Simulation summary

[HSE06] LiAg2GaF6 [P21/c]: calculated bandgap = 4.18 eV
[PBEsol] YCoAl [Pnma]: E_f = -0.46 eV atom⁻¹
[HSE06] Al1 Li2 O4 Y1 [I-42m, no. 121]: calculated bandgap = 6.94 eV
[r2SCAN+rVV10] ThPS [P4/nmm]: atomic volume = 21.4 A^3/atom
[r2SCAN+rVV10] Bi2 Pt2 Rh1 Te4 [P-3m1, no. 164]: atomic volume = 25.0 A^3/atom
[r2SCAN, Reuss's bound at 300 K] B16 Li1 Mg7 [P6/mmm, no. 191]: r2SCAN Reuss-averaged bulk modulus at 300 K = 135.3 GPa
[r2SCAN] YCrF6 [R-3]: atomic volume = 15.1 A^3/atom
[HSE06] Al14 Ga8 Li7 Mg3 N31 Sr8 [P1, no. 1]: calculated bandgap = 3.20 eV